DFT results

[PBE+D3(BJ)] ordered AlSb₀.₇₅As₀.₂₅ in P4̄3m: mean electron effective mass = 0.17 electron masses
[PBE+U] AlFeY₂O₆ in Fm3̄m, at 20 GPa: computed band gap = 1.64 eV
[MACE-MPA-0 (machine-learned potential)] SnCu₂V in Ama2: shear modulus (Hill average) = 38.87 GPa, Young's modulus (Hill average) = 104.1 GPa
[r²SCAN] W3MoS12 in P4: hole mass (harmonic mean over directions) = 1.044 m_e